First-principles data

crystal & system & method & mean distance from Si to 6 O neighbours (for the defect's Si) [Å] \\
\hline
rhombohedral lanthanum aluminate & Si-on-Al substitution complexed with a Ca-on-La substitution, defect charge 0, C1 point symmetry & HSE06 at r2SCAN's lattice & 1.813 \\